Calculated properties

compound	space group	method	surface energy of the lowest termination of the easiest face [J/m²]
tetragonal ZnLa2Sb4	P-4m2, #115	r²SCAN	0.56